DFT results

Within the study of a defect in HSE06 (with r2SCAN+rVV10's lattice and size correction), a bromine atom occupying a selenium lattice site (Br$_\text{Se}$) in Al$_2$TeSe$_2$ (space group I4$_1$md, #109) is found to have a bromine donor binding energy below the conduction band edge with the HSE06 hybrid functional of 1.25 eV, a HSE06 acceptor ionisation energy of the defect, measured from the top of the valence band of 2.07 eV and a HSE06 energy separation between the deepest defect level and the nearest band edge of 1.25 eV.

Within a hydrogen-like model (on r2SCAN's band mass), a bromine atom occupying an oxygen lattice site (Br$_\text{O}$) in Cd$_3$SiO$_4$F$_2$ (space group Pnma, #62) (remark: a hydrogen-like estimate) is found to have a bromine donor binding energy below the conduction band edge with the HSE06 hybrid functional of 0.06 eV and a HSE06 energy separation between the deepest defect level and the nearest band edge of 0.06 eV.

A bromine atom occupying an oxygen lattice site (Br$_\text{O}$) in triplite-type Cd$_2$PO$_4$F was studied in the study of a defect in HSE06 (with r2SCAN's lattice and size correction), where its bromine donor binding energy below the conduction band edge with the HSE06 hybrid functional equals 0.62 eV, its HSE06 acceptor ionisation energy of the defect, measured from the top of the valence band equals 3.70 eV and its HSE06 energy separation between the deepest defect level and the nearest band edge equals 0.62 eV.